r2SCAN ΔSCF on r2SCAN+rVV10 geometries predicts that a surface Ta atom (bonded to H and 10 Ta, and to C and Si of the adsorbate; 0.2 Å above the adsorbate-free surface's top heavy atom) beside the adsorbed product of the step SiHMe3 → SiMe3* + H* on bare Ta(110) surface (surface coverage 0.81 nm⁻²) (remark: its lab check passed, but had no case like this; the product may have lower forms) has an EB(Ta 4f7/2) (EF = 0, calibrated to one experimental line) of 22.10 eV, a XPS chemical shift of Ta 4f7/2 from the substrate component of 0.54 eV, an initial-state part of BE(Ta 4f7/2) − BE(substrate Ta 4f7/2) of 0.64 eV and a Ta 4f7/2 XPS shift due to final-state effects, measured from the substrate's own peak of -0.10 eV.